Q: What does rev-vdW-DF2 give for solid Zn(tmeda)(C4H9)2 (C4H9 has SMILES C[CH-]CC) (C2/c molecular crystal with 2 formula units in the primitive unit cell)?
A: The average Zn–C bond length is 2.034 angstrom, the average Zn–N bond length is 2.372 angstrom, the closest approach of hydrogen atoms in different molecules is 2.30 angstrom, the shortest intermolecular d(C···H) is 2.89 angstrom and the closest approach of carbon atoms in different molecules is 3.56 angstrom.

Task: estimate the ωB97X-D3(BJ) result for the gas-phase oxidative addition of HBr to RhCl(CO)₂ to form RhHBrCl(CO)₂.
Answer: bromine–hydrogen distance across the broken bond in the product 2.87 angstrom, Br–H Mayer bond order in the product (broken bond) 0.00, product Rh-Br bond length (bond formed by the reaction) 2.43 angstrom, product Mayer bond order for the newly created Rh–Br bond 0.93, product Rh-H bond length (bond formed by the reaction) 1.49 angstrom and product Mayer bond order for the newly created Rh–H bond 0.95

Task: estimate the HSE06 result for the complex formed by Zr on the Hf site and Nb on the Hf site (Zr(Hf)–Nb(Hf)) in monoclinic HfO₂ (charge -1, spin 1, about C1 symmetry, nucleus: Nb with 7 O at 2.11 to 2.28 Å, part of the defect and with the most spin) (remark: transition-metal guests' couplings missed their lab check; much of the isotropic part may be the PAW potential's error; the PAW potential put a test molecule's isotropic part far off; the orbital term is left out, and may be large).
Answer: principal component of A(⁹³Nb) with the smallest absolute value -204 MHz, ⁹³Nb principal hyperfine coupling constant of intermediate magnitude -259 MHz, principal component of A(⁹³Nb) with the largest absolute value -305 MHz and core-polarisation contribution to A_iso(⁹³Nb) -43.7 MHz

Q: What does r²SCAN+rVV10 give for AbC/AbC-stacked HfSSe over HfSe₂ (S, Hf and Se planes from the bottom up) (atomic planes listed from the bottom, A/B/C for anions, layers strained to share one in-plane unit cell) (remark: not checked against measurements)?
A: The vertical distance between the nearest atomic planes of adjacent layers is 3.080 angstrom, the potential step ΔV (upper minus lower vacuum) is -41.2 mV, the rigid-layer shear (C) mode frequency is 14.5 cm-1, the ω_LBM (rigid layers) is 28.0 cm-1 and the bottom-to-top interlayer electron transfer Δn is -0.31 ×10¹² cm⁻².